First-principles data

compound & case & method & remark & result \\
\hline
CH$_2$CH(O)CCH adsorbed on the Rh(100) surface & - & rev-vdW-DF2 & - & d$_{min}$(C–Rh), adsorbate C to surface Rh 1.99 angstrom; d$_{min}$(O–Rh), adsorbate O to surface Rh 2.08 angstrom; max. C-H bond length (adsorbate) 1.11 angstrom; longest C-C bond length in the adsorbate 1.53 angstrom; C-O bond length of the adsorbed species 1.46 angstrom \\
neutral aqueous hydrolysis of Si(OH)F$_2$–OSiH$_3$ (a cluster mimicking SiO$_2$) at the Si–O bond & associative reaction in pure water with 6 more waters included explicitly & ωB97M-V/C-PCM//B3LYP-D4 & this method missed its lab check & overall free-energy barrier ΔG‡ (25 °C, largest climb from the reactants or any earlier minimum) 36.0 kJ mol⁻¹; log10(k$_{Eyring}$/s⁻¹) per bond at 25 °C in pure water 6.5 \\